compound	space group	system	theory	remark	density of states N(E) averaged over approximately E$_F$ ± 0.4 eV [states/eV per atom]
Mg$_2$Cu$_3$Ga	P6$_3$/mmc	Li substitutional on Ga, 1/6 substitution	DFT-r2SCAN	-	0.282
Mg$_2$Rh$_3$In	P4/mmm	-	DFT-PBEsol	-	0.503
Hf$_3$Zr$_3$TiN$_8$	R$\bar{3}$m	neutral N vacancy (6-fold site), 60-atom supercell	r²SCAN+SOC	doubtful	0.221
HfSe$_3$	P2$_1$/m	-	rVV10	doubtful: the average over energy may be far from the value at the Fermi level itself, and can even change the other way	0.141
Rh$_3$Ga$_4$	R$\bar{3}$m	Ir substitutional on Rh (14-fold site), 1/12 substitution	DFT-r2SCAN	-	0.413
NbNiAl$_2$	P4/mmm	-	DFT-HSE06	-	0.286
Nb$_4$W$_3$	R$\bar{3}$m	-	DFT-PBEsol	-	0.830
MgHfRhGa	F-43m	neutral Hf vacancy, 32-atom cell	DFT-r2SCAN	-	0.482